Computed values

With r²SCAN, we obtain for Ga2AlP3 (Cm, No. 8) (Cm ordering, 44% unlike pairs) a lattice constant a of 14.32 Å, a lattice constant b of 3.849 Å, a lattice constant c of 9.199 Å, a density of 3.531 g/cm³, a mean distance to the nearest neighbour of 2.360 Å and a β of the conventional cell of 105.9 °.